| Formula | Case | Theory | Remark | Zr Bader charge (ground state) [e] | Zr Bader charge (core-hole state, incl. hole charge) [e] |
|---|---|---|---|---|---|
| hydroxylated monoclinic ZrO2(-111), with 4.5 bridging OH per nm² | surface Zr atom (bonded to 6 O, and to Cl of the adsorbate; 1.2 Å below the adsorbate-free surface's top heavy atom) beside the adsorbed product of the step O-H* + TaCl5 → O-TaCl4* + HCl, coverage 0.75 per nm² | r2SCAN on r2SCAN+rVV10 geometries | the product may have lower forms | 2.65 | 2.68 |